Simulation summary

With rev-vdW-DF2, we obtain for AlIn2Se3 (space group P1) (+3.6% uniaxial strain along [010]) an energy relative to the unstrained cell of 6.382 meV/atom and a uniaxial stress, positive in tension of 2.024 GPa.